DFT results

## cubic aluminum arsenide (110)/pyrochlore lanthanum zirconate (110) stack
r²SCAN+rVV10 with HSE06 band edges results
VBM of AlAs relative to La₂Zr₂O₇: 2.89 eV
CBM of AlAs relative to La₂Zr₂O₇: -0.68 eV

## trigonal BaMg₂Sb₂(0001)/tetragonal cadmium diarsenide (100) stack
r²SCAN+rVV10 with HSE06 band edges results
VBM of BaMg₂Sb₂ relative to CdAs₂: 0.08 eV
CBM of BaMg₂Sb₂ relative to CdAs₂: 0.34 eV